Calculated properties

| formula | space group | theory | result | experimental value |
|---|---|---|---|---|
| GdPtSi | Pnma | DFT-r2SCAN | energy of formation -1.21 eV/atom | - |
| Li11BiO8 | C2/c | DFT-r2SCAN | density 3.81 g/cm³; energy above competing phases 22 meV/atom; cohesive energy 3.97 eV/atom | - |
| Fe$_{5}$N | I4/m, tetragonal | DFT-r2SCAN | largest atomic moment 2.67 μB; magnetisation 2.39 T; size of the spin polarisation at Fermi level 60 %; lead of parallel spins over the best other order 82 meV per magnetic atom | - |
| (NH$_{4}$)$_{2}$MoCl$_{6}$ | I4/mmm, tetragonal | r2SCAN+rVV10 | largest atomic moment 1.34 μB; magnetisation 0.00 T | - |
| cubic VFeSb | - | DFT-r2SCAN | bulk modulus 67 GPa | - |
| InThF$_{7}$ | C2, monoclinic | DFT-HSE06 | volume 15.0 Å³/atom | - |
| SbCH$_{2}$Cl$_{3}$ | P2$_{1}$/m, monoclinic | r2SCAN+D4 | energy of formation -0.50 eV/atom | - |
| Mn$_{3}$C | Pnma, orthorhombic | DFT-r2SCAN | energy of formation 0.02 eV/atom | formation enthalpy -15.07 kJ/mol |